1. Al(110) surface carrying 17.8 adsorbed bromine atoms per nm², with no termination before adsorption, removal of one surface atom as AlBr3(g), lateral cell area of 0.90 nm²: rev-vdW-DF2//r2SCAN+rVV10 (remark: not checked against measurements; a rebuilt layer, which a real surface needn't reach; an upper bound) removal energy (at the easiest site found, with any ligands taken from the surface) -0.81 eV
2. F-exchanged Si(100)-(2×1):Cl (one Cl per dimer atom) with 3.4 Cl per nm² converted to F, removal of one surface atom as SiF2(g), lateral cell area of 1.18 nm²: r2SCAN+rVV10 (remark: not checked against measurements; an upper bound) removal energy (at the easiest site found, with any ligands taken from the surface) 5.29 eV